DFT results

When orthorhombic Re₄La₂BaO₁₂ [Amm2] is calculated with hybrid DFT (HSE06), the density is 9.03 g cm⁻³ and the ΔE vs. competing phases is 97 meV atom⁻¹.

We ran r2SCAN+rVV10 on K4Cr4Te7Se [R3m] and found that its modulus of rigidity is 26 GPa and its tensile modulus is 65 GPa.